First-principles data

triclinic KHg2SeBr8 (space group P-1)
functional: r²SCAN+rVV10
Bader volume averaged over K sites: 22.6 Å3
Bader volume averaged over Hg sites: 25.4 Å3
Bader volume averaged over Se sites: 20.6 Å3
Bader volume averaged over Br sites: 37.6 Å3

orthorhombic Sc6Co2Au (space group Immm)
functional: r2SCAN meta-GGA
average Bader charge of Sc: 1.20 e
average Bader charge of Co: -2.18 e
average Bader charge of Au: -2.85 e

tetragonal RbLi2SbS4 (space group I-42m)
functional: r²SCAN+rVV10
electron occupation of the 4p subshell per rubidium atom: 6.0
VBM-referenced center of mass of the occupied Rb 4p partial DOS: -9.09 eV
electron occupation of the 5s subshell per antimony atom: 1.3
VBM-referenced center of mass of the occupied Sb 5s partial DOS: -10.12 eV
electron occupation of the 5p subshell per antimony atom: 2.5
electron occupation of the 3p subshell per sulfur atom: 4.9

tetragonal Sc2MgRh4In (space group P4/mmm)
functional: r2SCAN meta-GGA
computed energy gap: 0.00 eV

Pm5Sm3N8 (space group R-3m)
functional: r2SCAN meta-GGA
electron density-of-states effective mass: 0.41 mₑ
effective DOS Nc (T = 300 K): 6.6e+18 per cm³
energy offset of the second conduction band from the first: 0.00 eV
hole effective mass: 0.45 mₑ
hole density-of-states effective mass: 1.2 mₑ
VB effective density of states at 300 K: 3.3e+19 per cm³

rhombohedral Ba3Cu2Al7 (space group R-3m)
functional: r2SCAN meta-GGA
maximum ρλ over the transport axes: 17.7 ×10⁻¹⁶ Ω m²

C4H8N2OS (space group P21/c)
functional: r²SCAN+rVV10
∂Eg/∂p: -80.9 meV/GPa
computed volume deformation potential of the band gap aV: 1.04 eV
computed volume deformation potential of the minimum direct band gap: 0.86 eV
bulk modulus −V(∂P/∂V): 12.9 GPa

tetragonal La3Mg (space group I4/mmm)
functional: r2SCAN meta-GGA
lightness (L*): 88
redness (a*): -2
b* value: 4
metric chroma C*ab: 5

triclinic TaTe2Cl6 (space group P-1)
functional: r²SCAN+rVV10 shifted to the HSE06 gap
refractive index n for 589 nm light polarised at 37° to the c axis: 1.03
real part of the refractive index at 589 nm with the electric field 23° off the a axis: 2.14
real part of the refractive index for E ∥ b at 589 nm: 2.58

FrY2F7 (space group Cmmm)
functional: r²SCAN shifted to the HSE06 gap + SOC
refractive index for 589 nm light polarised parallel to the a-axis: 1.51
real part of the refractive index for E ∥ b at 589 nm: 1.51
refractive index at 589 nm for light polarized along c: 1.50

orthorhombic BaPdAl3 (space group Cmcm)
functional: r2SCAN meta-GGA
unscreened plasma frequency: 3.60 eV
√⟨v_F²⟩: 5.41 ×10⁵ m/s
interconnect figure of merit ρλ: 23.0 ×10⁻¹⁶ Ω m²
smallest intraband plasma frequency: 3.35 eV
ħω_p (max): 3.74 eV
product of resistivity and electron mean free path along the most favourable axis: 20.6 ×10⁻¹⁶ Ω m²

Ti4CoCu (space group P4/mmm)
functional: r2SCAN meta-GGA
atomic volume: 14.8 A^3/atom

cubic YbMgNiH4 (space group P213)
functional: r²SCAN shifted to the HSE06 gap + SOC
long-wavelength index of refraction: 2.85
ε_inf: 8.10
RI at 589 nm: 4.24
direct absorption edge (α = 1 μm⁻¹): 2.13 eV
computed onset energy in excess of the band gap Eg: 0.17 eV
direct absorption edge (α = 10 μm⁻¹): 2.14 eV

monoclinic La2Ag2In3 (space group C2/m)
functional: r2SCAN meta-GGA
La 5d partial density of states at the Fermi level per eV per La atom: 1.01
La 4f partial density of states at the Fermi level per eV per La atom: 0.10
Ag 4d partial density of states at the Fermi level per eV per Ag atom: 0.065
In 5s partial density of states at the Fermi level per eV per In atom: 0.049
In 5p partial density of states at the Fermi level per eV per In atom: 0.46

C10H8Br2Cl2CuN2 (space group P21/c)
functional: r²SCAN+rVV10
minimum hydrogen–carbon bond distance d_min: 1.08 Å
minimum nitrogen–carbon bond distance d_min: 1.33 Å
minimum carbon–bromine bond distance d_min: 1.89 Å
minimum nitrogen–copper bond distance d_min: 1.97 Å
minimum copper–chlorine bond distance d_min: 2.27 Å

orthorhombic V4Cr3Ni (space group Pmmm)
functional: r2SCAN meta-GGA
electron occupation of the 3d subshell per vanadium atom: 3.9
EF-referenced center of mass of the occupied V 3d partial DOS: -1.73 eV
electron occupation of the 3d subshell per chromium atom: 5.2
EF-referenced center of mass of the occupied Cr 3d partial DOS: -1.73 eV
electron occupation of the 3d subshell per nickel atom: 8.7
EF-referenced center of mass of the occupied Ni 3d partial DOS: -2.72 eV

tetragonal LaRh2ZnSi (space group P4/nmm)
functional: r2SCAN meta-GGA
σ_abs/V for a small spherical nanoparticle in water at λ = 400–700 nm: 14 μm²/μm³
σ_abs/V for a small spherical nanoparticle in water at λ = 700–1350 nm: 5.2 μm²/μm³

orthorhombic ZrRhPdPt (space group Pmmm)
functional: r2SCAN meta-GGA
lightness (L*): 81
redness (a*): -1
b* value: -2
metric chroma C*ab: 2

tetragonal Ta5RuPt4 (space group P4/mmm)
functional: r2SCAN meta-GGA
unscreened free-carrier plasma energy ħω_p: 5.69 eV
lowest bare plasma energy over all polarisations: 3.81 eV
ħω of the lowest plasmon: 14.30 eV
quasi-static Q_LSPR (−ε1/ε2) at 633 nm: 0.14
solar absorptance of an opaque sample: 36 %
luminous transmittance T_lum for a 10 nm thin film: 16 %

Zr8Pd3Ag (space group P4/mmm)
functional: r2SCAN meta-GGA
imaginary part of the interband dielectric function at 0.5 eV: 38
imaginary part of the interband dielectric function at 0.75 eV: 47
imaginary part of the interband dielectric function at 1 eV: 42
imaginary part of the interband dielectric function at 1.25 eV: 29
imaginary part of the interband dielectric function at 1.5 eV: 32
imaginary part of the interband dielectric function at 2 eV: 27

tetragonal Y2AgAl (space group P4/mmm)
functional: r2SCAN meta-GGA
Vzz(Y): -1.36 ×10²¹ V/m²
EFG asymmetry parameter η at the Y site: 0.00
Vzz(Ag): 1.04 ×10²¹ V/m²
EFG asymmetry parameter η at the Ag site: 0.00
Vzz(Al): -1.80 ×10²¹ V/m²
EFG asymmetry parameter η at the Al site: 0.00

Ta5Ga (space group Cmmm)
functional: r2SCAN meta-GGA
unscreened plasma frequency: 4.28 eV
√⟨v_F²⟩: 3.65 ×10⁵ m/s
interconnect figure of merit ρλ: 10.7 ×10⁻¹⁶ Ω m²
smallest intraband plasma frequency: 3.47 eV
ħω_p (max): 5.32 eV
product of resistivity and electron mean free path along the most favourable axis: 6.96 ×10⁻¹⁶ Ω m²

CoPt (space group Cmcm)
functional: r2SCAN meta-GGA
electron occupation of the 3d subshell per cobalt atom: 7.6
EF-referenced center of mass of the occupied Co 3d partial DOS: -3.08 eV
electron occupation of the 5d subshell per platinum atom: 9.0
EF-referenced center of mass of the occupied Pt 5d partial DOS: -3.84 eV

monoclinic Ca4Pt4Ge3 (space group C2/c)
functional: r2SCAN meta-GGA
Bader volume averaged over Ca sites: 13.5 Å3
Bader volume averaged over Pt sites: 27.7 Å3
Bader volume averaged over Ge sites: 20.2 Å3

AgSc(SO4)2 (space group C2/m)
functional: r2SCAN meta-GGA
bulk modulus −V(∂P/∂V): 21.2 GPa

orthorhombic KTl2I3 (space group Immm)
functional: r²SCAN+rVV10
electron occupation of the 3p subshell per potassium atom: 6.0
VBM-referenced center of mass of the occupied K 3p partial DOS: -13.16 eV
electron occupation of the 6s subshell per thallium atom: 2.0
VBM-referenced center of mass of the occupied Tl 6s partial DOS: -4.04 eV
electron occupation of the 6p subshell per thallium atom: 0.9
electron occupation of the 5p subshell per iodine atom: 5.4

La2CoNi3 (space group R-3m)
functional: r2SCAN meta-GGA
Bader volume averaged over La sites: 19.5 Å3
Bader volume averaged over Ni sites: 14.8 Å3
Bader volume averaged over Co sites: 14.7 Å3

rhombohedral La6Ru2RhAu (space group R3)
functional: r2SCAN meta-GGA
electron occupation of the 4d subshell per rhodium atom: 8.3
EF-referenced center of mass of the occupied Rh 4d partial DOS: -2.74 eV
electron occupation of the 5d subshell per gold atom: 9.5
EF-referenced center of mass of the occupied Au 5d partial DOS: -5.32 eV

orthorhombic AgBi3 (space group Imm2)
functional: r²SCAN+rVV10
lightness (L*): 87
redness (a*): -3
b* value: 3
metric chroma C*ab: 4

monoclinic C15H15FN2OS (space group Cc)
functional: r²SCAN+rVV10
electron occupation of the 2p subshell per carbon atom: 2.7
VBM-referenced center of mass of the occupied C 2p partial DOS: -5.78 eV
electron occupation of the 1s subshell per hydrogen atom: 0.6
VBM-referenced center of mass of the occupied H 1s partial DOS: -6.60 eV
electron occupation of the 2p subshell per oxygen atom: 4.7
VBM-referenced center of mass of the occupied O 2p partial DOS: -4.22 eV

monoclinic Cs3GeAsSe5 (space group P21/c)
functional: r²SCAN+rVV10
As quadrupolar coupling magnitude: 145 MHz
highest NQR transition frequency for As: 74.2 MHz

Cr3MoSe8 (space group Pm)
functional: r²SCAN+rVV10
remark: metallic, and in good metals electrons carry most of the heat
bulk modulus divided by modulus of rigidity: 1.62
longitudinal wave speed cL: 3.50 km s⁻¹
sound velocity vT (shear mode): 2.04 km s⁻¹
average speed of sound: 2.26 km s⁻¹
Debye temperature θD: 247 K
theoretical minimum κL: 0.57 W/m·K